Computed values

Formula & Case & Theory & Density of states within about 0.4 eV of the Fermi level [states/eV per atom] \\
\hline
D022 TiAl3 & Hf_Ti center, 1 in 9 & r2SCAN+rVV10 & 0.399 \\